{"compound": "Co5Ni(10-10) surface", "space_group": "P-62m", "system": "7.4 Å film", "method": "r2SCAN meta-GGA", "γ_surf [J m-2]": 2.55}
{"compound": "RhPt2Sn4(10-11) surface", "space_group": "R-3m", "system": "3.6 Å film", "method": "mBEEF", "remark": "doubtful: the k-mesh, or the interpolation on it, may be too coarse", "density of electronic states g(E) within roughly 0.2 eV on either side of the Fermi level [states/eV per atom]": 0.561}
{"compound": "Sr2TeH2(100) surface", "space_group": "I4/mmm", "system": "12.3 Å film", "method": "mBEEF", "E_vac − E_VBM [eV]": 2.54}
{"compound": "Sc2Te3(11-20) surface", "space_group": "R-3", "system": "10.6 Å film", "method": "vdW-DF-cx", "CBM depth below vacuum [eV]": 4.81}
{"compound": "BiInS3(001) surface", "space_group": "Pnma", "system": "6.5 Å film", "method": "DFT (PBEsol)", "γ_surf [J m-2]": 0.15}
{"compound": "Pd3Sb2", "space_group": "Ibam", "system": "neutral antimony vacancy, 30-atom cell", "method": "DFT (PBEsol)", "density of electronic states g(E) within roughly 0.4 eV on either side of the Fermi level [states/eV per atom]": 0.432}
{"compound": "ordered NaBa0.5Sr0.5BO3", "space_group": "Cm", "method": "DFT (PBEsol)", "atomic volume [Å3/atom]": 12.8}
{"compound": "K2NaCuF6", "space_group": "Fm-3m", "system": "Au substituting for Cu, 1 in 4", "method": "HSE06 hybrid DFT", "calculated maximum bandgap in the neighbourhood of the Fermi energy [eV]": 2.963, "calculated E_LUMO − E_HOMO [eV]": 1.156, "net spin magnetic moment per cell [μB]": 4, "maximum site-projected spin moment [μB]": 1.204}
{"compound": "CoAu2AgIn", "space_group": "P3m1", "method": "r2SCAN meta-GGA", "density of electronic states g(E) within roughly 0.2 eV on either side of the Fermi level [states/eV per atom]": 0.372, "degree of spin polarisation around EF [%]": -22.11, "maximum site-projected spin moment [μB]": 1.988}
{"compound": "PtTeSe4", "space_group": "P-1", "method": "PET-OMat-S+D3(BJ) (machine-learned potential)", "lowest optical phonon frequency at Γ (imaginary shown as negative) [cm^-1]": 63.48}
{"compound": "rock salt UAs(001) surface", "system": "17.1 Å film", "method": "rVV10", "electron work function [eV]": 3.91}
{"compound": "V2Sn3Se10", "space_group": "C2/m", "system": "ultrathin sheet, 1 layer", "method": "r2SCAN meta-GGA", "remark": "doubtful: it includes the strain energy of another functional's geometry", "formation energy from the elements [eV atom⁻¹]": -0.51}